Simulation summary

crystal	symmetry	functional	remark	enthalpy of formation [eV atom⁻¹]
trigonal In4NP2Sb	P3m1	PET-MAD-S 1.6 (machine-learned potential)	-	-0.1
hexagonal Hf-Pd-Al compound HfPd2Al	P63/mmc	LAK	-	-0.7
hexagonal Zr-In compound Zr5In	P-62m	r2SCAN	-	-0.1
BaRhInSn	R3m	rev-vdW-DF2	-	-0.3
tetragonal beryllium zinc telluride BeZnTe2	P-4m2	HSE06	doubtful: it includes the strain energy of another functional's geometry	-0.5
orthorhombic yttrium lutetium tantalum oxide YLu2TaO7	Cmcm	SevenNet-l3i5 (machine-learned potential)	-	-3.5
trigonal rubidium lithium scandium phosphide RbLi2ScP2	P-3m1	HSE06	-	-0.9
tetragonal calcium palladium arsenide CaPd2As4	I4/mmm	revTPSS	doubtful: it includes the strain energy of another functional's geometry	-0.3